First-principles data

formula  symmetry  system  theory  remark  result
otherwise clean Si(001)-2×1, strained by +1.5% in its plane  -  reaction Cl* + H* → HCl(g) (recombinative desorption) at neighbouring atoms of two dimers in one row (Si-Cl and Si-H), 2.44 nm² cell  rev-vdW-DF2//r2SCAN+rVV10  not checked against measurements  ΔE_rxn (separated products) 2.42 eV
InGaZnO4  P2/m  Sn on Ga's site next to a vacancy of Ga, with its cations ordered, in its lowest form at each charge  HSE06  not checked against measurements  trace of the relaxation volume tensor for q = -2, EF at the VBM 12.2 Å^3; relaxation volume (charge state -2, electron reservoir at the CBM) 4.8 Å^3; formation energy shift per percent of tensile biaxial (001) strain, q = -2, at EF = EV -248 meV/%; strain coefficient of the formation energy for uniaxial stress along [100], tension positive, charge state q = -2, EF = VBM -40 meV/%
O monovacancy next to 2 Al substituted for 2 Hf near the interface of amorphous In2O3 capped with amorphous HfO2  -  0.0 Å deep in a-HfO2, measured from interface 1  HSE06  one site in one model; the defect moves or rebonds away from this site  net spin moment, q = 0 0.00 μB
the aqueous cleavage of the Si-O bond of Si(CH3)3-OSiH3 (a cluster model of a low-k organosilicate) by HF with acetic acid  -  3 further explicit waters, etchant at 1 mol/L, its parts already together, direct path with no adduct  ωB97M-V/SMD//B3LYP-D4  this method missed its lab check  Gibbs free energy of association of the separated reactants into the reactant complex at 25 °C 26.6 kJ mol⁻¹; free energy of activation for Si–F bond formation with Si–O bond cleavage and 2 hydrogen transfers at 25 °C, measured from the isolated reactants 91.9 kJ mol⁻¹; Gibbs free energy change from the separated reactants to the product complex at 25 °C 12.1 kJ mol⁻¹
benzaldehyde adsorbed on dried amorphous SiO2, with strained, exposed Si and 1.4 free OH per nm²  -  coverage 0.69 per nm², reacted: its O on 1 Si, 1 of its C on 1 O, inserted into a surface bond, and in the surface 1 Si-O bond opened  ωB97M-V//r2SCAN+rVV10  the same calculation in r2SCAN+rVV10 missed its lab check; one small patch, and a learned potential made the glass; the surface is metastable, as it has a lower form; other products may be lower  reactive adsorption energy E_ads vs. gas-phase adsorbate (more negative = stronger binding) -2.11 eV
freestanding Hf0.5Zr0.5O2 membrane with (101) faces and 6 cation layers, derived from the tetragonal P42/nmc polymorph  -  indexed on a 3.6 × 3.6 × 5.2 Å cell, Hf and Zr in alternate planes, bare, doped with 1 Ti for Hf per 45 Å² cell, dopants in the second cation layer  r2SCAN on r2SCAN+rVV10 geometries  not checked against measurements  E_sol vs. TiO2 (rutile, consumed) and HfO2 (monoclinic, released) 0.081 eV per Ti; change in E_vac(dopant side) − E_vac(far side) due to doping 0.08 eV
monoclinic HfO2  P21/c  Sr on Hf's site, charge -2, atom: Hf with 7 O at 2.00 to 2.29 Å, 3.3 Å from the defect  HSE06 ΔSCF on r2SCAN geometries  such values missed their lab check, which had only other elements; the frozen core may make Hf's shifts 10 to 20% too large  Hf 4f BE shift vs. pristine crystal -0.63 eV
bare Cu(111)  -  ordered monolayer of the phosphonic acid C11H26NO3P (R-PO(OH)2 → RPO3H* + ½ H2, R = 11-aminoundecyl)  r2SCAN+rVV10 on rev-vdW-DF2 geometries  not checked against measurements; a small difference, which magnifies errors  reaction energy per additional molecule as coverage goes from 3.64 to 4.55 nm⁻² (negative if favourable) -2.4 eV; reaction energy per additional molecule as coverage goes from 4.55 to 5.21 nm⁻² (negative if favourable) -2.8 eV
unpassivated clean AlN(10-10) surface  -  reaction H2O(g) → OH* + H* (dissociative adsorption; OH goes to the Al atom and H to the N atom) at two top atoms that surface each other across a trough (bare Al and bare N), surface cell area 1.23 nm²  rev-vdW-DF2//r2SCAN+rVV10  not checked against measurements  energy of reaction, from isolated reactants to product -2.66 eV
undercoordinated C atom with three Si neighbours near the interface of 4H-SiC/SiO2 on the polar faces of the 4H-SiC  -  0.8 Å into the 4H-SiC from interface 2, the C face, (000-1), of 4H-SiC against SiO2, total charge 0, reaction: C-H + H2O → C-OH + H2  HISS  one path at one site in one model; an end point may not be fully relaxed; the path dips below its end; not checked against measurements  final-state energy minus the summed energies of the separate neutral passivated site and gas-phase H2O molecule 3.46 eV
a-Al2O3 (7.2 OH/nm²)  -  reaction SiCl4 → SiCl3* + Cl*, 1.11 nm² surface unit cell  HSE06-D3(BJ)//r2SCAN+rVV10  r2SCAN+rVV10 missed its lab check on barriers; a higher saddle may lie on the way; includes a surface proton's move; one patch of a glass that a learned potential made; other bonds change too; the slab has a lower form  activation barrier from the adsorbed state 0.23 eV
Al5W  P6322  stoichiometric crystal  r2SCAN + transition-state theory with r2SCAN vibrations  this method missed its lab check on diffusion in compounds; a lower path may exist  Arrhenius activation energy of the c-axis mass-transport diffusion coefficient of complete formula units (not a tracer coefficient) at 300 °C 5.34 eV; common logarithm of the c-axis net-transport diffusivity (not the tracer value) of whole formula units in cm²/s at 100 °C -70.4; common logarithm of the c-axis net-transport diffusivity (not the tracer value) of whole formula units in cm²/s at 300 °C -45.2; common logarithm of the c-axis net-transport diffusivity (not the tracer value) of whole formula units in cm²/s at 400 °C -38.2; c-axis Arrhenius prefactor of the net-transport diffusivity of formula units, non-tracer 60 cm²/s; ΔV* of the net-transport diffusivity of whole formula units (not tracer), along c 0.46 atomic volumes
CH2NC(ads) → CH2(ads) + CN(ads) on mixed-terminated (Ni/Si) NiSi(111)  -  -  harmonic transition-state theory on rev-vdW-DF2  this method missed its lab check on barriers; the surface itself rearranges  log10 of the forward rate constant in s⁻¹ at 200 °C -1.5; log10 of the forward rate constant in s⁻¹ at 300 °C 1.2; log10 of the forward rate constant in s⁻¹ at 400 °C 3.1; 300 °C reverse rate constant per site at unit coverages, log10(k/s⁻¹) -2.0
organosilicate glass (SiCOH) with CH2 as a quarter of its bridges (modelled as Si32C16O48H32)  -  reaction Si-O + HBr → Si-Br + H-O of one molecule with one Si-O bond, at one 1.62 Å bond picked as typical, with the attacked Si bonded to 4 O, and the leaving O to 2 Si at an angle of 144° to the bond  PBE0-D3(BJ) on r2SCAN+rVV10 geometries  the glass is a bond-switching model; the attacked bond doesn't fully break  computed HOMO–LUMO gap of the transition-state cell at Γ 6.39 eV; computed supercell band gap at Γ in the product state 7.00 eV
reaction OH* → H* + O* on Mo/N-terminated β-Mo2N(001)  -  -  rev-vdW-DF2  this method missed its lab check  barrier height from the adsorbed reactant to the transition state 0.78 eV
Ru  P63/mmc  free-standing 0.68 nm thick (11-20) film, 5 atomic layers  r2SCAN  magnetic here, unlike the bulk, perhaps spuriously  geometry-optimised interlayer separation (layers 1 and 2 from the top) 1.240 Å; geometry-optimised interlayer separation (layers 2 and 3 from the top) 1.362 Å; geometry-optimised interlayer separation (layers 3 and 4 from the top) 1.362 Å